## B2PAs (P-4m2)
LDA results
theoretical direct band gap: 1.333 eV